[GGA-PBEsol] triclinic BiK₃O₄ (P1̄, #2), neutral oxygen interstitial, 32-atom cell: calculated gap between filled and empty levels = 0.937 eV
[HSE] Li4NbFe3O12 (P2), Co substituting for Fe (site 2 of 3), 1 in 6 (remark: not the ground state): calculated gap between filled and empty levels = 0.961 eV, net spin moment of the cell = 17 μB, largest spin moment on one atom = 2.808 μB